DFT results

Compound, Case, Functional, Smallest interatomic distance between non-bonded adsorbate H and surface Cu atoms [Å], Largest-magnitude change in Mn-C bond length on adsorption (signed) [Å]
Mn(EtCp)2 adsorbed on bare Cu(111), "coverage 0.67 per nm², intact", r2SCAN+rVV10, 2.49, 0.011